Calculated properties

* bilayer of H-WSTe (S-W-Te from the bottom) with its upper layer shifted 1/6 of the cell's long diagonal from AbA AcA stacking, sites lettered from the bottom, anions in capitals, AbA BaB is at 1/3: r2SCAN+rVV10 (remark: not checked against measurements; rough, as the gap is nearly or fully closed) ΔE relative to AbA BaB stacking 49.60 meV per unit cell, spacing of the atomic planes bounding the van der Waals gap 3.666 Å, potential step (top vacuum minus bottom vacuum) 2734.0 mV